DFT results

crystal  symmetry  system  functional  remark  quadrupole coupling eQVzz/h of ⁷³Ge [MHz]
alpha-quartz germanium oxide  P3_121  Hf_Ge, charge +1, spin 1/2, about C1 symmetry, nucleus: Ge with 4 O at 1.72 to 1.74 Å, 4.33 Å from the atom with the most spin  DD-PBE0 on HSE06 geometries  the sign means little, as η is near 1  -11.0